Simulation summary

GGA-PBEsol gives polar orthorhombic (Pca21) HfO2 with La on 12.5% of the cation sites and compensating vacancies on 3.12% of the O sites, with the dopants filling adjacent cation planes in turn, normal to the polar phase's a axis (stress-free, Hf28La4O62 cell, single domain, axis 1 the long one and 3 along the polarization as counted from fluorite) (remark: not checked against measurements) an elastic constant C11 of 338 GPa, an elastic constant C22 of 361 GPa, an elastic constant C33 of 356 GPa, an elastic constant C23 of 128 GPa, an elastic constant C13 of 115 GPa and an elastic constant C12 of 141 GPa.
GGA-PBEsol predicts that Pca2₁ HfO2 with 12.5% Y on cation sites and compensating vacancies on 3.12% of O sites, dopants filling adjacent cation planes perpendicular to the b axis in turn (fully relaxed Hf28Y4O62 supercell, single-domain, x_1 along the long axis and x_3 along P, with P referenced to fluorite) (remark: not checked against measurements) has an elastic constant C11 of 349 GPa, an elastic constant C22 of 372 GPa, an elastic constant C33 of 372 GPa, an elastic constant C23 of 124 GPa, an elastic constant C13 of 110 GPa and an elastic constant C12 of 137 GPa.